Simulation summary

Calculations on the gas-phase dissociation Hf(NMe2)3(OH) → Hf(NMe2)2(OH) + NMe2 with B2GP-PLYP-D3(BJ)//ωB97X-D3(BJ) (remark: not checked against measurements) yield a bond strength (BDE, 0 K) of 4.17 eV. Calculations on CH3NH2* → CH2NH2* + H* on the Al-terminated RuAl(100) surface with optB88-vdW//rev-vdW-DF2 (remark: the same calculation in rev-vdW-DF2 missed its lab check; the program warned about an electronic state) yield a transition-state energy relative to the adsorbed reactant of 1.54 eV. Calculations on the gas-phase dissociation AlMe2(NMe3) → AlMe2 + NMe3 with PBE0-D3(BJ)//ωB97X-D3(BJ) (remark: not checked against measurements) yield a bond strength (BDE, 0 K) of 0.99 eV. Calculations on the aqueous-phase deprotonation [Al(C2H5NO2)(OH)(H2O)4]²⁺ → [Al(C2H4NO2)(OH)(H2O)3]⁺ + H⁺ + H2O (ligand, in any protonation state: glycinate) with ωB97M-V/SMD//B3LYP-D4 with no outer waters and a literature proton hydration energy (remark: this method missed its lab check; the method's mean absolute error on like measurements is 4.1 log units) yield an acid ionization constant (pK_a) at 25 °C of -2.0 and a standard free energy of reaction (ΔG°_r, 25 °C) of -11.4 kJ/mol. Calculations on cyclo[CH2CHCHCHCHCH] adsorbed on Al-terminated Al3Ti(110) with optB88-vdW//rev-vdW-DF2 (remark: the same calculation in rev-vdW-DF2 missed its lab check) yield a ΔEf [CH4(g)/H2(g) reference] of 5.93 eV. Calculations on RP-phase Sr4Ti3O10 ((001) film at +3% biaxial strain, space group Aea2) with r²SCAN+rVV10 (remark: not checked against measurements; the Ruddlesden-Popper cell can't hold tilts that may lower it) yield an O weight at the valence band maximum (VBM) of 0.98, a relative contribution of Ti orbitals to the CB edge of 0.88 and a relative contribution of O orbitals to the CB edge of 0.09. With r2SCAN meta-GGA, we obtain for interstitial H (charge 0; with a neutral H atom or a hole on O) in amorphous oxide of Ga and Zn in the atomic ratio 5:1 (remark: not checked against measurements; a learned potential made the glass; such forms are almost never the stable ones) a total In, Ga and H hyperfine broadening of the ESR signal (1σ), average of 5 sites of 20.8 mT, a lowest root-mean-square width of the overall ESR hyperfine envelope from In, Ga and H nuclei among 5 sites of 19.6 mT, a standard deviation σ of the entire electron paramagnetic resonance spectrum due to indium, gallium and hydrogen hyperfine splittings, largest of 5 sites of 21.4 mT and a site-to-site scatter (1σ, 5 sites) in the standard deviation of the entire EPR pattern arising from In, Ga and H hyperfine interactions of 0.7 mT. With HSE06 hybrid DFT, we obtain for the N_O defect in amorphous InGaZnO4 (Fermi energy set to the CBM, with respect to ½N2 and ½O2) (remark: a learned potential made the glass; not checked against measurements, and a related check on crystals missed; a single hole may be bound too weakly) a SD of E_form over sites (charge state 0) of 0.21 eV.